{"compound": "Ag4SbSe5", "space_group": "I4/m, No. 87", "method": "G0W0 from r2SCAN", "τ_e at 2 eV (G₀W₀) [fs]": 14.3, "λ_IMFP of electrons at an energy of 2 eV (G0W0) [nm]": 11.1, "λ_IMFP of electrons at an energy of 5 eV (G0W0) [nm]": 1.4, "hot-hole lifetime at 2 eV (G0W0) [fs]": 2.9, "G0W0 hole inelastic mean free path at 2 eV [nm]": 1.2}
{"compound": "Ca2Pd3Ge", "space_group": "R-3m, No. 166", "method": "G0W0 from r2SCAN", "τ_e at 2 eV (G₀W₀) [fs]": 8.1, "λ_IMFP of electrons at an energy of 2 eV (G0W0) [nm]": 2.4, "λ_IMFP of electrons at an energy of 5 eV (G0W0) [nm]": 0.5, "hot-hole lifetime at 2 eV (G0W0) [fs]": 13.8, "G0W0 hole inelastic mean free path at 2 eV [nm]": 3.6}
{"compound": "Y4ZnGa3", "space_group": "Imm2, No. 44", "method": "G0W0 from r2SCAN", "τ_e at 2 eV (G₀W₀) [fs]": 3.4, "λ_IMFP of electrons at an energy of 2 eV (G0W0) [nm]": 1.3, "λ_IMFP of electrons at an energy of 5 eV (G0W0) [nm]": 0.4, "hot-hole lifetime at 2 eV (G0W0) [fs]": 1.9, "G0W0 hole inelastic mean free path at 2 eV [nm]": 0.8}
{"compound": "Nb3Se4", "space_group": "P63/m, No. 176", "method": "G0W0 from r2SCAN", "τ_e at 2 eV (G₀W₀) [fs]": 6.0, "λ_IMFP of electrons at an energy of 2 eV (G0W0) [nm]": 1.0, "λ_IMFP of electrons at an energy of 5 eV (G0W0) [nm]": 0.4, "hot-hole lifetime at 2 eV (G0W0) [fs]": 5.2, "G0W0 hole inelastic mean free path at 2 eV [nm]": 1.3}
{"compound": "Hf3Zn5", "space_group": "Cmcm, No. 63", "method": "G0W0 from r2SCAN", "τ_e at 2 eV (G₀W₀) [fs]": 5.13, "λ_IMFP of electrons at an energy of 2 eV (G0W0) [nm]": 1.6, "λ_IMFP of electrons at an energy of 5 eV (G0W0) [nm]": 0.4, "hot-hole lifetime at 2 eV (G0W0) [fs]": 3.0, "G0W0 hole inelastic mean free path at 2 eV [nm]": 1.4}
{"compound": "W2Al3Ge", "space_group": "P1, No. 1", "method": "G0W0 from r2SCAN", "τ_e at 2 eV (G₀W₀) [fs]": 8.3, "λ_IMFP of electrons at an energy of 2 eV (G0W0) [nm]": 1.3, "λ_IMFP of electrons at an energy of 5 eV (G0W0) [nm]": 0.7, "hot-hole lifetime at 2 eV (G0W0) [fs]": 7.3, "G0W0 hole inelastic mean free path at 2 eV [nm]": 1.1}
{"compound": "TaVSi4", "space_group": "P2", "method": "G0W0 from r2SCAN", "τ_e at 2 eV (G₀W₀) [fs]": 8.5, "λ_IMFP of electrons at an energy of 2 eV (G0W0) [nm]": 1.5, "λ_IMFP of electrons at an energy of 5 eV (G0W0) [nm]": 0.8, "hot-hole lifetime at 2 eV (G0W0) [fs]": 9.6, "G0W0 hole inelastic mean free path at 2 eV [nm]": 2.3}
{"compound": "Sr2Ge3", "space_group": "Cmcm", "method": "G0W0 from r2SCAN", "τ_e at 2 eV (G₀W₀) [fs]": 5.0, "λ_IMFP of electrons at an energy of 2 eV (G0W0) [nm]": 2.6, "λ_IMFP of electrons at an energy of 5 eV (G0W0) [nm]": 0.9, "hot-hole lifetime at 2 eV (G0W0) [fs]": 4.7, "G0W0 hole inelastic mean free path at 2 eV [nm]": 1.4}
{"compound": "Ca2InGe2", "space_group": "P4/mbm, No. 127", "method": "G0W0 from r2SCAN", "τ_e at 2 eV (G₀W₀) [fs]": 8.6, "λ_IMFP of electrons at an energy of 2 eV (G0W0) [nm]": 4.9, "λ_IMFP of electrons at an energy of 5 eV (G0W0) [nm]": 0.7, "hot-hole lifetime at 2 eV (G0W0) [fs]": 4.5, "G0W0 hole inelastic mean free path at 2 eV [nm]": 2.4}
{"compound": "Sc2Mo", "space_group": "Cmcm", "system": "start: r²SCAN", "method": "G0W0 from r2SCAN", "τ_e at 2 eV (G₀W₀) [fs]": 4.2, "λ_IMFP of electrons at an energy of 2 eV (G0W0) [nm]": 1.0, "hot-hole lifetime at 2 eV (G0W0) [fs]": 2.3, "G0W0 hole inelastic mean free path at 2 eV [nm]": 0.4, "λ_IMFP of electrons at an energy of 5 eV (G0W0) [nm]": 0.3}
{"compound": "PtSi", "space_group": "P213, No. 198", "method": "G0W0 from r2SCAN", "τ_e at 2 eV (G₀W₀) [fs]": 9.5, "λ_IMFP of electrons at an energy of 2 eV (G0W0) [nm]": 7.8, "λ_IMFP of electrons at an energy of 5 eV (G0W0) [nm]": 2.0, "hot-hole lifetime at 2 eV (G0W0) [fs]": 18.0, "G0W0 hole inelastic mean free path at 2 eV [nm]": 9.7}
{"compound": "CaMgAu", "space_group": "Pnma, No. 62", "method": "G0W0 from r2SCAN", "τ_e at 2 eV (G₀W₀) [fs]": 5.7, "λ_IMFP of electrons at an energy of 2 eV (G0W0) [nm]": 1.7, "λ_IMFP of electrons at an energy of 5 eV (G0W0) [nm]": 0.303, "hot-hole lifetime at 2 eV (G0W0) [fs]": 3.1, "G0W0 hole inelastic mean free path at 2 eV [nm]": 1.7}